First-principles data

## monoclinic ZrO2, cadmium substituting for zirconium (CdZr), spin state with total moment 2 μB for defect charge +2 and 1 μB for defect charge +1
DFT-r2SCAN results
remark: the same atoms are lower as another defect; one charge would lose its carrier to a band; depends on the cell's size; from an extrapolated curve; such values missed their lab check
relaxation energy (charge +2, from the geometry of charge +1): 0.31 eV
Huang Rhys factor (charge +2, from the geometry of charge +1): 4.4

## diamond cubic Si (space group Fd-3m), N on Si's site next to Se on Si's site, charge 0, spin 1/2, about C3v symmetry, nucleus: Si with 3 Si at 2.33 to 2.35 Å and 1 Se at 2.42 Å, with the most spin, mean of 3 alike
DFT-HSE06 results
remark: the cell is far too small for this state; sensitive to the k-mesh
net spin on the atom (in its Voronoi cell): 0.061 electrons
net s spin on the atom (in its PAW sphere): 0.002 electrons
net p spin on the atom (in its PAW sphere): 0.018 electrons
net d spin on the atom (in its PAW sphere): 0.001 electrons

## product complex of the gas-phase ligand exchange PtH(CH3)(cod) + AlH3 → PtH2(cod) + AlH2(CH3), singlet; cod: 1,5-cyclooctadiene
r2SCAN-D4//ωB97X-D3(BJ) results
remark: not checked against measurements
enthalpy at 298 K relative to the separated reactants: -172.6 kJ/mol

## gas-phase ligand-exchange reaction SiH2(CH3)2 + BH3 → SiH3CH3 + BH2CH3
transition-state theory with Eckart tunneling on CCSD(T)//ωB97X-D3(BJ) results
remark: not checked against measurements
log10 of the rate constant in cm³ molecule⁻¹ s⁻¹ (100 °C, high-pressure limit): -22.3
log10 of the rate constant in cm³ molecule⁻¹ s⁻¹ (200 °C, high-pressure limit): -20.4
log10 of the rate constant in cm³ molecule⁻¹ s⁻¹ (300 °C, high-pressure limit): -19.2
log10 of the rate constant in cm³ molecule⁻¹ s⁻¹ (400 °C, high-pressure limit): -18.3

## (101)-oriented alpha-cristobalite SiO2 with 4.9 Q3 Si-OH surface sites per nm², band of the Si-O stretch of OH bonded to Si (mixed with the bend of OH bonded to Si; motion of the slab's own bonds; the lower in wavenumber of 2 such; one mode per cell) at the reacting site after the step Zr-O-H* + HfCl4 → Zr-O-HfCl3* + HCl (earlier: ZrCl4 binds at O-H and loses Cl as HCl, then H2O replaces the grafted group's Cl with OH, releasing HCl (three times)), cell area 1.6 nm²
r2SCAN+rVV10 results
remark: not checked against measurements; the product may have lower forms
infrared intensity (per cell, field normal to the surface): 3.4 km/mol

## product complex of the gas-phase protolysis Pt(MeCp)(CH3)3 + PH3 → Pt(CH3)3(PH2) + MeCpH, singlet; MeCpH: 1-methylcyclopentadiene
ωB97X-D3(BJ) results
entropy at 298 K and 1 bar relative to the separated reactants: -163.3 J/(mol K)
C-P distance (additional bond between the two reactants): 4.49 Å
C-P Mayer bond order (additional bond between the two reactants): 0.15
total Hirshfeld charge on the first reactant's atoms: 0.19 e

## amorphous In-Ga oxide (In:Ga = 1:5), Ga atom (with a share of the trapped electrons; neighbours O at 1.86, 1.89 and 1.91 Å; nearest metal Ga at 2.38 Å; 1.63 Å from the defect) at an O vacancy holding one H (charge -1; as H on metal; the missing O was bonded to 1 In and 2 Ga; nearest metals Ga at 1.4 Å, Ga at 1.6 Å, In at 2.4 Å, Ga at 2.8 Å and Ga at 3.4 Å)
r2SCAN ΔSCF results
remark: not checked against measurements; a learned potential made the glass; metals trap two of the electrons, and in HSE06 such forms are almost never as stable as charge +1; without the cell's charged background, about 0.2 eV higher per unit of positive charge
core-level Ga 2p binding-energy shift (relative to its element's mean in the defect-free film): -0.60 eV

## gaseous Si(CH2tBu)Cl3, name: trichloro(neopentyl)silane
binary-encounter-Bethe (BEB) theory on G0W0 levels//ωB97X-D3(BJ) results
remark: this method missed its lab check
peak total electron-impact ionization cross section: 27.1 Å²

## NiSi (space group Pnma), randomly distributed substitutional Ga on Si sites, c = 3.1/100 per lattice site, or 6% relative to Si sites only
r2SCAN on PBEsol geometries results
density of states at the Fermi level: 0.25 states/(eV atom)

## F-43m SiGe containing 3.7×10²⁰ cm⁻³ of S_Ge defects (1.56% of Ge sites), chemically ordered alloy, ordered neutral dopants, lattice constants fixed at pristine r2SCAN values, dopant site symmetry -43m, SOC neglected
DFT-r2SCAN results
remark: not checked against measurements; another form is close in energy, and other methods may prefer it; its carriers are neither clearly free nor bound
calculated mean energy of the impurity band in the gap (above the valence band edge): 0.66 eV
calculated bottom of the impurity band in the gap (above the valence band edge): 0.29 eV
calculated top of the impurity band in the gap (above the valence band edge): 0.78 eV
filling of the impurity band in the gap: 95 %
share on S of the impurity band in the gap: 14 %
share on S's neighbors of the impurity band in the gap: 33 %

## aqueous species Rh(C2H3N3)(OH)(H2O)4²⁺, octahedral, singlet, ligand bound by 1 ring N, protonated at ring N; ligand, in any protonation state: 1,2,4-triazole
B3LYP-D4/C-PCM with no outer waters results
bond length from Rh to the ligand's ring N: 1.991 Å
bond length from Rh to hydroxide: 1.964 Å
shortest bond length from Rh to water: 2.051 Å
longest bond length from Rh to water: 2.134 Å

## interstitial C at the Σ5 (310)[001] symmetric tilt grain boundary in θ-CuAl2, one segregated atom for every 0.91 nm² of boundary
DFT-r2SCAN results
remark: not checked against measurements; on the faces it's nearly two separate defects; the fracture surfaces are metastable
Rice-Wang change in the work of separation per solute atom (negative if embrittling) (solute at its most stable site on either fracture surface): -0.52 eV
change in the work of separation per area (solute at its most stable site on either fracture surface): -0.09 J/m²
free-surface segregation energy from an interstitial site in bulk CuAl2 (negative if bound) (solute at its most stable site on either fracture surface): -0.81 eV